Computed values

An N atom (bonded to 3 Si) of intact adsorbed trisilylamine on Ru(0001)-(2×2) with 0.25 ML of O in hcp sites (surface concentration Γ = 0.99 nm⁻²) was studied in r2SCAN+rVV10 (remark: at best metastable, as a reacted form is lower), where its shortest bond length N-Si equals 1.74 Å, its longest bond length N-Si equals 1.78 Å and its height above the adsorbate-free surface's top heavy atom equals 1.9 Å. Within r2SCAN+rVV10, a surface N atom (bonded to 2 Si, and to Hf of the adsorbate; 1.4 Å below the adsorbate-free surface's top heavy atom) beside the adsorbed product of the step N-HfCl(NH2)2* + NH3 → N-Hf(NH2)3* + HCl (earlier: HfCl4 binds at N-H and loses Cl as HCl, then NH3 replaces the grafted group's Cl with NH2, releasing HCl (twice)) on β-Si3N4(0001) surface with 6.0 NH2 and 6.0 NH groups per nm² (surface concentration Γ = 0.67 nm⁻²) (remark: the product may have lower forms) is found to have a shortest bond length N-Si of 1.69 Å, a longest bond length N-Si of 1.70 Å and a bond length N-Hf (to the adsorbate) of 2.19 Å. An N atom (in H6NSi2; bonded to 2 Si, and to Hf of the surface) of reacted trisilylamine (split into SiH3 (on O) and H6NSi2 (on Hf)) on pristine monoclinic HfO2(-111) (surface concentration Γ = 0.76 nm⁻²) was studied in r2SCAN+rVV10 (remark: other products may be lower), where its shortest bond length N-Si equals 1.70 Å, its longest bond length N-Si equals 1.71 Å, its bond length N-Hf (to the surface) equals 2.16 Å and its height above the adsorbate-free surface's top heavy atom equals 0.9 Å. An N atom (in H7NSi3; bonded to 3 Si, and to Si of the surface) of reacted trisilylamine (split into H7NSi3 (on Ni and Si), H (on Si) and H (on Ni)) on clean NiSi(010) surface (indexed in Pnma with b as the shortest axis) (surface concentration Γ = 0.89 nm⁻²) was studied in r2SCAN+rVV10 (remark: the thin slab distorts; the surface is metastable, as it has a lower form; other products may be lower), where its shortest bond length N-Si equals 1.81 Å, its longest bond length N-Si equals 1.88 Å, its bond length N-Si (to the surface) equals 1.88 Å and its height above the adsorbate-free surface's top heavy atom equals 1.7 Å.